1. EuAg4Ga in Cmmm: r2SCAN shear modulus 28 GPa, Young's modulus 76 GPa
2. Tl2TiO3 in Pnma: r2SCAN self-trapped hole (STH) level above E_v 0.81 eV, stabilisation energy of the self-trapped hole relative to the delocalised hole 0.281 eV
3. Pt2Ag3 in R-3m: r2SCAN cell volume per atom 16.2 A^3/atom
4. Bi2GeTe4 in R-3m: r2SCAN+rVV10 mass per unit volume 7.28 g/cm³, energy above the convex hull of competing phases 23 meV atom⁻¹, cohesive energy 2.91 eV per atom [observed: density 7.54 g/cm³ (hexagonal)]
5. CaZn3Ga(112) in I4mm: r2SCAN H2 adsorption energy ΔE_ads in the molecular state from r2SCAN -0.09 eV
6. NaCaPt2Ge in Cc, neutral vacant Ca site, under calcium-rich conditions: r2SCAN formation enthalpy 3.41 eV
7. Mg7NiIn8F40(01-1) in P-1: r2SCAN E_surf 0.50 J/m2
8. alpha-strontium metatantalate: HSE06 HSE06 Fermi surface complexity factor for electrons 1.4, minimum eigenvalue of the electron effective mass tensor at the HSE06 level 0.61 m₀, HSE06 conduction-band effective mass in the heavy-mass direction 4.13 m₀, smallest HSE06-calculated vertical energy difference between the electron band and the next band near the CB edge 0.17 eV, assured electron Fermi-surface complexity factor N_v*K* at the HSE06 level 1.4, assured electron DOS mass m_de calculated with the HSE06 hybrid functional 1.44 m₀
9. HfV2Ga4 in I4/mmm: r2SCAN net magnetic moment μ 0.00 Bohr magnetons per atom
10. Ga2Si2O7 in C2/c, neutral O vacancy: r2SCAN net moment change per monovacancy (ΔM_vac) 0.00 μB
11. Sn24O47 in Amm2, non-spin-polarized: HSE06 mass per unit volume 6.91 g/cm³
12. LaY17Bi6O36(100) in P1: r2SCAN E_surf 0.99 J/m2
13. SrIr2P2 in P3221: HSE06 calculated band gap E_g 0.62 eV
14. Cu2BeGeSe4 in I-4: r2SCAN+rVV10 shear modulus 37 GPa, Young's modulus 94 GPa
15. HoPd2In7(116) in I4/mmm: r2SCAN H2S adsorption energy ΔE_ads in the molecular state from r2SCAN -0.61 eV
16. Mg2TeSe in I-42d: evGW0 calculated band gap E_g 4.27 eV
17. CsK2Cu3As2 in R-3m: r2SCAN cell volume per atom 26.0 A^3/atom
18. Co11RhGa24 in I4/mmm: r2SCAN mass per unit volume 7.55 g/cm³, energy above the convex hull of competing phases 10 meV atom⁻¹, cohesive energy 3.71 eV per atom, total DOS at the Fermi energy 0.49 per eV per atom
19. CdIn2GeAs4 in I-42m: HSE06+D3 ΔE_f -0.18 eV per atom
20. chromium gallium carbide MAX phase in P63/mmc, neutral vacant Ga site: LDA net moment change per monovacancy (ΔM_vac) 0.00 μB
21. Na2HgO2 in I4/mmm: HSE06 calculated band gap E_g 2.90 eV
22. ErPd2Ge in Pnma: r2SCAN mass per unit volume 10.53 g/cm³, energy above the convex hull of competing phases -12 meV atom⁻¹, total DOS at the Fermi energy 0.30 per eV per atom
23. Ti2WO6 in P-31m: r2SCAN highest magnetic moment on any atom 0.54 μB, magnetization 0.25 T, magnitude of the spin polarisation P at the Fermi energy 97 %, E(lowest non-FM order) − E(FM) 38 meV per magnetic atom
24. ScTe2 in P-3m1: r2SCAN+rVV10 cell volume per atom 30.3 A^3/atom